We ran r2SCAN meta-GGA on BaCoGe (C2/m) and found that its resistivity × MFP, worst axis is 244 ×10⁻¹⁶ Ω m².
When intermetallic Ba₂AgGa (P2₁/m, no. 11) is calculated with r2SCAN meta-GGA, the avg. Bader vol. (Ba) is 34.1 Å³, the avg. Bader vol. (Ag) is 36.3 Å³ and the avg. Bader vol. (Ga) is 38.0 Å³.
When intermetallic RhPt₂Cu (P4/mmm, no. 123) is calculated with r2SCAN meta-GGA, the Im ε_inter at ħω = 0.5 eV is 159, the Im ε_inter at ħω = 0.75 eV is 99, the Im ε_inter at ħω = 1 eV is 75, the Im ε_inter at ħω = 1.25 eV is 43, the Im ε_inter at ħω = 1.5 eV is 31 and the Im ε_inter at ħω = 2 eV is 21.
We ran r2SCAN meta-GGA on LuRuB4 (Pbam) and found that its avg. Bader vol. (Lu) is 12.0 Å³, its avg. Bader vol. (Ru) is 13.8 Å³ and its avg. Bader vol. (B) is 8.3 Å³.